Computed values

Se5S (C2/c) (temperature: 300) was studied in r2SCAN+rVV10, where its lattice thermal conductivity in its best direction at 300 K by the Boltzmann equation in r2SCAN equals 1.64 W/(m K), its mean lattice thermal conductivity with one isotope of each element at 300 K by the Boltzmann equation in r2SCAN equals 0.82 W/(m K), its share of the heat-carrying phonons' scattering that is by four-phonon collisions at 300 K by the Boltzmann equation in r2SCAN equals 24.9 %, its free path beyond which half of the heat is carried at 300 K by the Boltzmann equation in r2SCAN equals 4.0 nm, its lattice thermal conductivity along a at 300 K by the Boltzmann equation in r2SCAN equals 1.64 W/(m K) and its lattice thermal conductivity along b at 300 K by the Boltzmann equation in r2SCAN equals 0.41 W/(m K).
Experimentally, Pb2MgWO6 (C2221) has a density of 9190 kg/m³. Pb2MgWO6 (Pa-3) was studied in r²SCAN, where its density equals 9.33 g/cm³, its energy above competing phases equals 14 meV/atom and its cohesive energy equals 5.32 eV/atom.
YNiBi (P63mc, no. 186) was studied in r²SCAN, where its energy of formation equals -0.72 eV/atom.
Within r2SCAN with independent particles and HSE06's gap, where absorption reaches 1 per μm, K5TeSe2 (I4/m) (remark: by direct transitions alone, 1.27 eV above the indirect gap) is found to have a photon energy at which absorption reaches 1 per μm of 2.20 eV.
HgCd7S16 (R-3, no. 148) was studied in r2SCAN+rVV10, where its density equals 4.92 g/cm³, its energy above competing phases equals 33 meV/atom and its cohesive energy equals 2.92 eV/atom.
Co8Pt (I4/mmm, no. 139) was studied in r²SCAN, where its energy of formation equals -0.02 eV/atom.
Within r2SCAN+U, Cs2MnO3 (Cmcm, no. 63) is found to have a density of 4.53 g/cm³.
CaPb4Se5 (I4/mmm) was studied in r2SCAN+rVV10, where its net moment equals 0.00 μB/atom.
Within r²SCAN, Sn2Se3 (P-3m1, no. 164) is found to have a contrast of the reflectance between polarisations at 633 nm of 2 points.
GaTe (P-3m1, no. 164) (temperature: 600, bands: hse06, carriers: holes, doping: 19) was studied in strained cells' stresses (r2SCAN+rVV10), where its longitudinal modulus, as AMSET was given it equals 47 GPa.
Within r²SCAN, BaAg3Au2 (P6/mmm, no. 191) is found to have an energy of formation of -0.35 eV/atom.
Within r²SCAN, the (10-10) surface of SrZn2N2 (P-3m1, no. 164) is found to have a surface energy of 0.95 J/m2.
L12 Cu3Zn was studied in r2SCAN, from the optical spectrum, where its plasma energy of the free electrons equals 8.99 eV.
P4S6 (F-43m, no. 216) was studied in r2SCAN+rVV10, where its bulk modulus equals 10 GPa.
Within r²SCAN, LiAl2TaN4 (Pmn21, no. 31) is found to have a largest coupling of a longitudinal thickness vibration of 8.8 %, a largest longitudinal piezoelectric strain coefficient of 9.4 pC/N, a largest longitudinal piezoelectric stress coefficient of 1.37 C/m², a largest transverse coefficient e31,f of a clamped film of 0.95 C/m², a largest longitudinal piezoelectric voltage coefficient of 86.0 mV m/N and a largest harvesting figure e31,f²/ε of 8.8 GPa.
Within r2SCAN+DMFT at 600 K with a fixed double counting, Mn4FeS5 (P4/nmm, no. 129) (double counting: fixed, bands: r2scan, kelvin: 600) is found to have a resistivity's change with a tenth of the assumed scattering rate of 19 %, a paramagnet's power factor at 600 K by DMFT of 4.1 μW/(cm K²) and a paramagnet's electronic thermal conductivity at 600 K by DMFT of 2.3 W/(m K).